First-principles data

r²SCAN gives SrMoO2N (space group Pmma) a magnetization M of 0.00 μB per atom. r²SCAN predicts that SnTa<sub>2</sub>TiH<sub>2</sub> (space group Pmmm) has a magnetization M of 0.00 μB per atom. GGA-PBEsol gives TlTiZrC (space group P-3m1) a magnetization M of 0.00 μB per atom. r2SCAN+rVV10 gives BeN<sub>3</sub>Cl (space group Pmma) a magnetization M of 0.00 μB per atom. r2SCAN+D4 predicts that β-Se<sub>2</sub>Br<sub>2</sub> has a magnetization M of 0.00 μB per atom. r2SCAN+rVV10 gives SnCs<sub>2</sub>Cl<sub>4</sub> (space group I4/mmm) a magnetization M of 0.00 μB per atom. r2SCAN+rVV10 gives RbP (space group P212121) a magnetization M of 0.00 μB per atom. r²SCAN gives TlBi3O4Cl2 (space group Amm2) a magnetization M of 0.00 μB per atom. r2SCAN+U gives Ni<sub>3</sub>CuO<sub>4</sub> (space group I4/mmm) a magnetization M of 0.00 μB per atom. HSE gives YZn2SbO6 (space group R3) a magnetization M of 0.00 μB per atom. r²SCAN predicts that IrNbB<sub>3</sub> (space group Cmcm) has a magnetization M of 0.00 μB per atom. r2SCAN+rVV10 predicts that Ta5O11 (space group P-4m2) has a magnetization M of 0.00 μB per atom. rev-vdW-DF2 gives Ac<sub>2</sub>RaTe<sub>3</sub>S<sub>3</sub> (space group Pmmn) a magnetization M of 0.00 μB per atom. r²SCAN gives Hg<sub>3</sub>ZrSiTe (space group P4/nmm) a magnetization M of 0.00 μB per atom. GGA-PBEsol predicts that In<sub>7</sub>Nb<sub>2</sub>C (space group R-3m) has a magnetization M of 0.00 μB per atom. r2SCAN+rVV10 predicts that AlAgCs<sub>2</sub>P<sub>2</sub> (space group Ibam) has a magnetization M of 0.00 μB per atom.